Simulation summary

## hexagonal Si1 Ta1 W1 in P-62m
r2SCAN results
density: 14.25 g/cm³
cohesive energy: 7.31 eV/atom
states at Fermi level: 0.284 per eV per atom

## monoclinic Ge1 H4 N2 in C2/c
r²SCAN+rVV10 results
net moment: 0.00 μB per atom

## GeNb3Te3 in P63/m
r²SCAN+rVV10 results
density: 7.12 g/cm³
energy above competing phases: 56 meV/atom
cohesive energy: 5.06 eV/atom
states at Fermi level: 0.46 per eV per atom

## YbAl2S4 in Cccm, temperature: 300
Boltzmann equation in r²SCAN results
mean lattice thermal conductivity in r2SCAN at 300 K: 2.9 W/(m K)